Calculations on orthorhombic BaCu<sub>2</sub>TeSe [Pnma, orthorhombic] with DD-RSH-CAM with spin-orbit coupling yield a calculated band gap E<sub>g</sub> of 1.37 eV.
Calculations on CaY2HfSe6 [Fdd2] with G0W0 with spin-orbit coupling yield a calculated band gap E<sub>g</sub> of 2.32 eV.
With DD-r²SCANH with spin-orbit coupling, we obtain for pyrite-type MgSe<sub>2</sub> a calculated band gap E<sub>g</sub> of 2.99 eV.
With HSEsol, we obtain for monoclinic AgAl<sub>31</sub>Sn<sub>16</sub>Te<sub>16</sub> [P2, monoclinic] a calculated band gap E<sub>g</sub> of 0.79 eV.
Calculations on trigonal Sc<sub>6</sub>Ta<sub>3</sub>C<sub>6</sub>S<sub>2</sub>Br [P-3m1, trigonal] with DFT (PBEsol) yield a calculated band gap E<sub>g</sub> of 0.00 eV.
With DFT (r2SCAN), we obtain for Sr2TeF2 [I4/mmm] a calculated band gap E<sub>g</sub> of 2.83 eV.
With hybrid DFT (HSE06), we obtain for monoclinic CaLaAlSiN<sub>4</sub> [P2<sub>1</sub>, monoclinic] a calculated band gap E<sub>g</sub> of 4.04 eV.
Calculations on monoclinic aluminum monotelluride [P2/m, monoclinic] with hybrid DFT (HSE06) yield a calculated band gap E<sub>g</sub> of 1.72 eV.
With hybrid DFT (HSE06), we obtain for CeGe7O16 [C2] a calculated band gap E<sub>g</sub> of 4.43 eV.
Calculations on orthorhombic NaTa<sub>6</sub>Ni<sub>30</sub>Cu<sub>6</sub>Te<sub>6</sub> [Cmmm, orthorhombic] with r²SCAN+rVV10 yield a calculated band gap E<sub>g</sub> of 0.00 eV.
Calculations on triclinic CuGa<sub>3</sub>Se<sub>5</sub> [P1, triclinic] with hybrid DFT (HSE06) yield a calculated band gap E<sub>g</sub> of 1.87 eV. Experiment gives CuGa3Se5 (phase not stated) a band gap of 1.8 eV.
With DD-RSH-CAM with spin-orbit coupling, we obtain for monoclinic Hg<sub>8</sub>ZnTe<sub>9</sub> [C2, monoclinic] a calculated band gap E<sub>g</sub> of 0.88 eV.
Calculations on monoclinic ZrTe<sub>2</sub>O<sub>8</sub> [C2/m, monoclinic] with hybrid DFT (HSE06) yield a calculated band gap E<sub>g</sub> of 3.21 eV.
With an optimally tuned hybrid with spin-orbit coupling, we obtain for rhombohedral As<sub>2</sub>Te<sub>2</sub>S [R-3m, rhombohedral] a calculated band gap E<sub>g</sub> of 0.67 eV.
Calculations on tetragonal KB<sub>5</sub>C [P4/nmm, tetragonal] with hybrid DFT (HSE06) yield a calculated band gap E<sub>g</sub> of 1.66 eV.
With r²SCAN+rVV10, we obtain for orthorhombic Cs<sub>2</sub>AgI<sub>3</sub> [Pnma, orthorhombic] a calculated band gap E<sub>g</sub> of 3.17 eV.
Calculations on orthorhombic Cu<sub>2</sub>Si<sub>2</sub>O<sub>5</sub> [Ccc2, orthorhombic] with r²SCAN+U+rVV10 yield a calculated band gap E<sub>g</sub> of 2.60 eV.
With an optimally tuned hybrid with spin-orbit coupling, we obtain for tetragonal RbGaO<sub>2</sub> [I-42d, tetragonal] a calculated band gap E<sub>g</sub> of 6.03 eV.
With hybrid DFT (HSE06), we obtain for trigonal BiGeSbO<sub>6</sub> [P312, trigonal] a calculated band gap E<sub>g</sub> of 3.80 eV.
Calculations on Cs3Li2CuSeS2 [Pmmn] with hybrid DFT (HSE06) yield a calculated band gap E<sub>g</sub> of 2.53 eV.
Calculations on monoclinic CsAlTe<sub>2</sub> [C2/m, monoclinic] with hybrid DFT (HSE06) yield a calculated band gap E<sub>g</sub> of 2.58 eV.
With hybrid DFT (HSE06), we obtain for CsCuSnO3 [C2/c] a calculated band gap E<sub>g</sub> of 2.17 eV.
With DD-r²SCANH with spin-orbit coupling, we obtain for CsGaH3 [P-1] a calculated band gap E<sub>g</sub> of 5.46 eV.
Calculations on Lu2YScC3 [P2221] with hybrid DFT (HSE06) yield a calculated band gap E<sub>g</sub> of 1.09 eV.
Calculations on orthorhombic Ag<sub>2</sub>HgSiO<sub>4</sub> [Fmm2, orthorhombic] with hybrid DFT (HSE06) yield a calculated band gap E<sub>g</sub> of 1.15 eV.
Calculations on rhombohedral NaCdAs<sub>7</sub>O<sub>18</sub> [R3m, rhombohedral] with DD-RSH-CAM with spin-orbit coupling yield a calculated band gap E<sub>g</sub> of 5.78 eV.
Calculations on WMoO6 [P-1] with hybrid DFT (HSE06) yield a calculated band gap E<sub>g</sub> of 3.03 eV.
Calculations on orthorhombic Tl<sub>2</sub>TiO<sub>5</sub> [Pnma, orthorhombic] with hybrid DFT (HSE06) yield a calculated band gap E<sub>g</sub> of 1.88 eV.
With DFT (r2SCAN), we obtain for CsRh6Al4Bi2 [P4/mmm] a calculated band gap E<sub>g</sub> of 0.00 eV.
With hybrid DFT (HSE06), we obtain for triclinic Cu<sub>2</sub>Ga<sub>2</sub>W<sub>3</sub>MoO<sub>16</sub> [P1, triclinic] a calculated band gap E<sub>g</sub> of 1.77 eV.
With hybrid DFT (HSE06), we obtain for Rb2Hg2PdI8 [C2/m, #12] a calculated band gap E<sub>g</sub> of 1.97 eV.
With hybrid DFT (HSE06), we obtain for rhombohedral Zn<sub>6</sub>Ti<sub>13</sub>O<sub>32</sub> [R3, rhombohedral] a calculated band gap E<sub>g</sub> of 4.84 eV.